Calculated properties

| crystal | space group | system | theory | result |
|---|---|---|---|---|
| GaAs | #216 | Se_As at the (111) extrinsic stacking fault, defect charge of +1 | r²SCAN (VASP) | Bader charge of Se (on the site nearest the fault plane) -0.7 e; shortest Se-Ga distance (on the site nearest the fault plane) 2.566 Å; displacement of Se off its site (on the site nearest the fault plane) 0.00 Å; Bader charge of Se (far from the fault) -0.7 e; shortest Se-Ga distance (far from the fault) 2.566 Å; displacement of Se off its site (far from the fault) 0.00 Å |
| 2H-WSe2 | #194 | H–H complex (H_i–H_i), 2H polytype, experimental lattice constants, charge state 0 | DFT-r2SCAN | Bader charge of Se (mean over 6 atoms 2.5 Å from the defect's centre) -0.53 e; Bader charge of W (mean over 6 atoms 3.8 Å from the defect's centre) 1.08 e; Bader charge of Se (mean over 2 atoms 4.1 Å from the defect's centre) -0.54 e; Bader charge of W (mean over 6 atoms 5.0 Å from the defect's centre) 1.08 e |
| Nb | Im-3m | Se on Nb's site at the top of the slip by 1/2[1-11] on (110) | DFT-r2SCAN | Bader charge of Se (on the site nearest the fault plane) -1.22 e; distance from Se to its nearest atom (on the site nearest the fault plane) 2.735 Å; Bader charge of Se (far from the fault) -1.17 e; distance from Se to its nearest atom (far from the fault) 2.857 Å; relaxation volume (far from the fault) -2.7 Å³ |
| SiC | #186 | substitutional Se on the Si site at the (6,2) double Shockley stacking fault on the (0001) plane, 4H stacking, Zhdanov indices ordered towards the Si face, total charge 0 e | r²SCAN (VASP) | Bader charge of Se (on the site nearest the fault plane) 0.5 e; shortest Se-C distance (on the site nearest the fault plane) 1.947 Å; displacement of Se off its site (on the site nearest the fault plane) 0.48 Å; Bader charge of Se (far from the fault) 0.7 e; shortest Se-C distance (far from the fault) 1.989 Å; displacement of Se off its site (far from the fault) 0.05 Å |
| beta-Si3N4 | - | Se replacing N, charge -3, on the N site with 3 Si at 1.73 to 1.74 Å, atom: Se with 5 Si at 2.30 to 2.90 Å and 6 N at 2.67 to 2.93 Å, part of the defect | DFT-r2SCAN | Bader charge of Se (ground state) -1.25 e |
| Ir | #225 | Se substituting for Ir at the (111) coherent twin boundary | DFT-r2SCAN | Bader charge of Se (on the site nearest the fault plane) 0.14 e; distance from Se to its nearest atom (on the site nearest the fault plane) 2.751 Å; Bader charge of Se (far from the fault) 0.14 e; distance from Se to its nearest atom (far from the fault) 2.745 Å; relaxation volume (far from the fault) 3.1 Å³ |
| ZnO | #186 | Se_O at the (11-20) prismatic stacking fault, displacement vector 1/2[1-101], charge state 0 | DFT-r2SCAN | Bader charge of Se (on the site nearest the fault plane) -0.91 e; distance from Se to its nearest atom (on the site nearest the fault plane) 2.343 Å; Bader charge of Se (far from the fault) -0.88 e; distance from Se to its nearest atom (far from the fault) 2.336 Å; relaxation volume (far from the fault) 15.4 Å³ |
| AlN | #186 | Se solute atom at an N lattice site near the I1 SF on (0001), defect charge of +1 | DFT-r2SCAN | Bader charge of Se (on the site nearest the fault plane) -1.68 e; distance from Se to its nearest atom (on the site nearest the fault plane) 2.279 Å; Bader charge of Se (far from the fault) -1.69 e; distance from Se to its nearest atom (far from the fault) 2.276 Å |
| InN | P63mc | Se on N's site at the inversion domain boundary of the type IDB* on (10-10), charge +1 | DFT-r2SCAN | Bader charge of Se (on the site nearest the fault plane) -0.97 e; distance from Se to its nearest atom (on the site nearest the fault plane) 2.536 Å; Bader charge of Se (far from the fault) -0.95 e; distance from Se to its nearest atom (far from the fault) 2.558 Å |
| InP | #216 | Se_P at the (110) APB, after a lateral shift from the ideal structure, charge state +1 | DFT-r2SCAN | Bader charge of Se (on the site nearest the fault plane) -0.64 e; distance from Se to its nearest atom (on the site nearest the fault plane) 2.334 Å; Bader charge of Se (far from the fault) -0.88 e; distance from Se to its nearest atom (far from the fault) 2.727 Å |
| Si | #227 | Si-site Se at the (111) ISF, defect charge of 0 | r²SCAN (VASP) | Bader charge of Se (on the site nearest the fault plane) -0.8 e; shortest Se-Si distance (on the site nearest the fault plane) 2.541 Å; displacement of Se off its site (on the site nearest the fault plane) 0.00 Å; Bader charge of Se (far from the fault) -0.8 e; shortest Se-Si distance (far from the fault) 2.548 Å; displacement of Se off its site (far from the fault) 0.00 Å |